Simulation summary

When Fe1 Fr2 Ni1 O4 in P21/m is calculated with r2SCAN+U, the volume is 19 Å³ per atom.
We ran r2SCAN+U on Gd2 Ni1 O4 in I4/mmm and found that its volume is 12 Å³ per atom.
We ran DFT-r2SCAN on Sr3Nb2As4 in C2/c and found that its volume is 28 Å³ per atom.
We ran r2SCAN+rVV10 on Ti5CO5 in C2/m and found that its volume is 10 Å³ per atom.
When B2 Co9 Si4 in I-42m is calculated with DFT-r2SCAN, the volume is 10 Å³ per atom.
We ran r2SCAN+rVV10 on Cu2HgRuSe4 in P21 and found that its volume is 19 Å³ per atom.
We ran r2SCAN+rVV10 on Cs5InTe4 in P-42m and found that its volume is 68 Å³ per atom.
When Ca3 Cu2 Ru1 in I41/amd is calculated with DFT-r2SCAN, the volume is 30 Å³ per atom.